Ba₂AuBr₂F₃ (space group Cmme, #67) (non-spin-polarized) was studied in DFT (r2SCAN), where its V/N equals 25 Å³/atom.

Rb₂ZrAs₂ (space group Ibam, #72) was studied in hybrid DFT (HSE06), where its calculated bandgap energy equals 1.2 eV.